KHf4Cu2Si4P2Se2F [I4/mmm]; r2SCAN+rVV10; enthalpy of formation -1.1 eV/atom